Computed values

* the gas-phase protolysis HfF4 + HCl → HfClF3 + HF: ωB97X-D3(BJ) reaction entropy change ΔS at 298 K and a pressure of 1 bar 9.4 J/(mol K), reaction zero-point energy change ΔE_ZPE 4.6 kJ mol⁻¹
* gas-phase reaction GaH2(OH) → GaH + H2O: PBE0-D3(BJ) size of the imaginary frequency along the reaction coordinate at the transition state 1456 1/cm, transition-state Ga-H bond length (bond being broken) 1.625 Å, transition-state Ga-O bond length (bond being broken) 2.006 Å, dTS(O-H), forming bond 1.410 Å
* amorphous In-Ga-Zn-O (In:Ga:Zn = 5:1:6), In atom (bonded to 5 O at 2.08 to 2.18 Å), defect-free, melt-quenched sample 2: LAK on r²SCAN geometries (remark: such values missed their lab check, which had only other elements; a learned potential made the glass) ¹¹⁵In nuclear quadrupole coupling constant (C_Q) 171 MHz
* gas-phase reaction BiI3 + NH3 → BiI2(NH2) + HI: ωB97M(2)//PBE0-D3(BJ) (remark: not checked against measurements) molar enthalpy of reaction, Δ_rH_m, at 298 K 118.5 kJ mol⁻¹
* amorphous indium gallium oxide with an atomic In:Ga ratio of 3:1, O atom (neighbours Ga at 2.00 Å (which has 5 O), In at 2.09 Å (5 O), In at 2.14 Å (6 O), In at 2.18 Å (5 O)), sample 1, generated by quenching, no defect introduced, smeared by 1 eV, energy axis anchored to the peak position measured for ZnO: r²SCAN with half a core hole (remark: not checked against measurements; a learned potential made the glass) X-ray absorption cross-section σ at O K-edge peak 1 of 3 0.98 Mb, σ_abs at O K-edge peak 2 of 3 0.75 Mb, absolute height of the 3rd of 3 oxygen K-edge absorption peaks 0.97 Mb
* OH-terminated amorphous SiO2 (4.1 OH nm⁻²), reaction Ru(tmm)(CO)3 → Ru(tmm)(CO)2* + CO (Ru(tmm)(CO)3 = tricarbonyl(trimethylenemethane)ruthenium) at a full inhibitor layer of butanoic acid (bound by nPrCOOH + OH* → C4H7O2* + H2O; 3.4 per nm²), less one molecule per cell,, 1.45 nm² surface unit cell, gas-phase pressure of 10 Pa: transition-state theory on HSE06-D3(BJ)//r²SCAN+rVV10 (remark: not checked against measurements; an unconfirmed saddle; one patch of a glass that a learned potential made; the slab has a lower form; with estimated vibrations) base-10 logarithm of the per-site net rate in s⁻¹ at 150 °C, assuming no competing reactions -14.8, base-10 logarithm of the per-site net rate in s⁻¹ at 250 °C, assuming no competing reactions -12.3, base-10 logarithm of the per-site net rate in s⁻¹ at 350 °C, assuming no competing reactions -10.6
* hydrogenated amorphous silicon carbon nitride (SiCN:H) with 21 at.% H (model composition Si46N32C26H28), reaction Si-H + H2O → Si-OH + H2 of one molecule with one Si-H bond, local environment of one typical 1.48 Å bond: 1 H, 1 N and 2 C around the attacked Si, 1 Si on the leaving H: PBE0-D3(BJ) on r²SCAN+rVV10 geometries (remark: barely checked against measurements; the glass is a bond-switching model; this glass's gap and easiest reactions may be those of defects; probably about 0.2 eV too low, to judge by coupled cluster on molecules) E(TS) − E(free molecule) − E(empty glass) 1.31 eV, reaction barrier measured from the molecule's most stable state beside the bond 1.80 eV
* (2×2) phase of fcc-site O on Ir(111) at 1/4 ML coverage, C atom (bonded to N and 2 C; C-N 1.36 Å, C-C 1.40 to 1.41 Å) of intact adsorbed benzotriazole, surface coverage 0.98 nm⁻²: r²SCAN ΔSCF on r²SCAN+rVV10 geometries (remark: its lab check passed, but had no case like this) C 1s binding energy (referenced to the Fermi level, calibrated to one measured line) 285.30 eV